Simulation summary

crystal; space group; theory; high-frequency dielectric constant
copper(II) hexafluorotitanate (CuTiF6); P2/c; HSE06, on the structure from r²SCAN+U+rVV10; 2.57